Simulation summary

the Ti-Mo-Ru compound Ti<sub>2</sub>Mo<sub>2</sub>Ru (space group I4/mmm) was studied in SCAN (remark: doubtful: it includes the strain energy of another functional's geometry), where its E<sub>form</sub> equals -0.50 eV atom⁻¹.
Ti<sub>4</sub>GaC<sub>2</sub>S (space group P-6m2) was studied in TM, where its mean atomic volume equals 12.9 Å3/atom.
Within r²SCAN, the Al-Ni-Cu compound AlNiCu (space group P4mm) is found to have an E<sub>form</sub> of -0.23 eV atom⁻¹.
Within BLYP, Na<sub>2</sub>SiSeO<sub>6</sub> (space group R3) is found to have a theoretical direct gap E<sub>g</sub>,dir of 3.224 eV.
Within HSE, lanthanum palladium zinc germanide (LaPdZnGe<sub>2</sub>) (space group I-4m2) (+1% biaxial strain in the (110) plane) is found to have a lowest Γ-point phonon frequency excluding acoustic modes (imaginary reported as negative) of 46.17 cm⁻¹.
rubidium yttrium scandium selenide (Rb<sub>2</sub>YScSe<sub>4</sub>) (space group P2/m) was studied in r²SCAN, where its E<sub>form</sub> equals -1.94 eV atom⁻¹.
sodium dysprosium sulfide (NaDyS<sub>2</sub>) (space group R-3m) (+2% biaxial strain in the (11-20) plane, other dimensions held) was studied in GGA-PBEsol, where its net magnetic moment μ equals 1.25 μB/atom.
Within GGA-PBEsol, the Li-Nb-Rh-Ga compound LiNbRhGa (space group F-43m) is found to have a theoretical bandgap of 0.39 eV.
Within GGA-PBEsol, K<sub>2</sub>SCl<sub>4</sub>IBr (space group I4) is found to have a K<sub>0</sub> of 13 GPa.
hafnium manganese phosphide (Hf<sub>3</sub>MnP<sub>4</sub>) (space group P3m1) was studied in r²SCAN, where its lowest Γ-point phonon frequency excluding acoustic modes (imaginary reported as negative) equals 88.44 cm⁻¹.
ordered Cs<sub>0.2</sub>Rb<sub>0.8</sub>I<sub>0.2</sub>Cl<sub>0.8</sub> (space group Imm2) was studied in PET-OMAD-S (machine-learned potential), where its shear sound speed (polycrystalline) equals 1.460 km s⁻¹ and its Debye temperature from elastic wave velocities equals 143.0 K.
Sn2Ge2STe3 (space group R3m) (-1.5% biaxial strain in the (0001) plane) was studied in HSE, where its theoretical direct gap E<sub>g</sub>,dir equals 0.798 eV.
Within SOGGA, KNa<sub>2</sub>Au<sub>3</sub>SbP (space group R3m) is found to have a lowest Γ-point phonon frequency excluding acoustic modes (imaginary reported as negative) of 44.39 cm⁻¹.
Ge<sub>6</sub>SiC (space group Pm) was studied in HSE, where its theoretical bandgap equals 0.00 eV.
ordered In<sub>0.75</sub>Al<sub>0.25</sub>P (space group I-42m) (on the lattice of In3AlAs4) was studied in PET-OMat-S (machine-learned potential), where its lowest Γ-point phonon frequency excluding acoustic modes (imaginary reported as negative) equals 76.73 cm⁻¹.
Within r²SCAN, Mo2RuNi (space group P4/mmm) is found to have a Debye temperature from elastic wave velocities of 476.2 K.
Within HISS+SOC, Li<sub>2</sub>TlAsO<sub>4</sub> (space group I-42m) is found to have a mean atomic volume of 13.3 Å3/atom.
Within GGA-PBEsol, ordered Ga<sub>0.5</sub>Al<sub>0.5</sub>BN<sub>2</sub> (space group R3m) (-1% biaxial strain in the (0001) plane) is found to have a mean atomic volume of 8.2 Å3/atom.
Sn<sub>6</sub>SiO<sub>8</sub> (space group F-43m) was studied in r²SCAN, where its E<sub>form</sub> equals -1.70 eV atom⁻¹.
Be<sub>2</sub>Zn<sub>3</sub>S<sub>4</sub>Se (space group I-4m2) (+3.6% shear strain between [100] and [001]) was studied in GW (G0W0@r²SCAN), where its theoretical bandgap equals 4.15 eV.
Within GGA-PBEsol, In<sub>2</sub>BP<sub>3</sub> (space group I-4m2) (remark: without LO-TO splitting) is found to have a highest Γ-point phonon frequency of 603 cm⁻¹.
Within GGA-PBEsol, the Ta-Au compound TaAu<sub>3</sub> (space group P4/mmm) is found to have a density of states within about 0.2 eV of the Fermi energy of 0.527 states/eV per atom, a Fermi velocity averaged over the Fermi surface of 6.733 10⁵ m/s, an orientationally averaged unscreened plasma frequency of 6.606 eV, an intraband plasma energy for polarisation parallel to the basal plane of 7.206 eV, an ω<sub>p</sub> ∥ c of 5.203 eV and a bulk resistivity × MFP, directional mean of 8.664 10⁻¹⁶ Ω m².
YZr3 (space group P-6m2) was studied in HSE, where its E<sub>form</sub> equals 0.07 eV atom⁻¹.
Within GGA-PBEsol, K2CdThTe4 (space group P2/m) is found to have a shear sound speed (polycrystalline) of 1.396 km s⁻¹ and a Debye temperature from elastic wave velocities of 142.1 K.
Within PBEsol+U, calcium platinum silver germanide (CaPtAgGe<sub>2</sub>) (space group I-4m2) is found to have a mean atomic volume of 19.3 Å3/atom.
calcium palladium oxide (Ca<sub>2</sub>PdO<sub>4</sub>) (space group Cmmm) was studied in B3LYP+SOC, where its mean atomic volume equals 14.6 Å3/atom.
Within r²SCAN, the Rh-Cu-Al compound RhCu<sub>2</sub>Al (space group F-43m) (remark: without LO-TO splitting) is found to have a highest Γ-point phonon frequency of 305 cm⁻¹.
TbCo2Si2 (space group No. 139) was studied in HSE, where its net magnetic moment μ equals 1.21 μB/atom.
zinc blende CdSe (-3% biaxial strain in the (110) plane) was studied in r²SCAN-L, where its strain energy per atom equals 11.73 meV per atom and its mean in-plane stress (negative in compression) equals -1.953 GPa.
Al2InGaAsSb3 (space group Amm2) was studied in PET-MAD-S 1.6 (machine-learned potential), where its mean atomic volume equals 29.0 Å3/atom.
Ta2Si3C4Ge (space group R3m) (at 6 GPa) was studied in LAK, where its density of states within about 0.2 eV of the Fermi energy equals 0.216 states/eV per atom.
Ca<sub>2</sub>NF (space group Fd-3m) was studied in GGA-PBEsol, where its electron effective mass m* equals 0.44 mₑ.